According to rev-vdW-DF2, PbGe3Se4 (I4/mmm) (remark: doubtful: the cell and its end members may not have kept one structure) has a mixing energy relative to PbSe and GeSe in the I4/mmm structure of 46.94 meV atom⁻¹.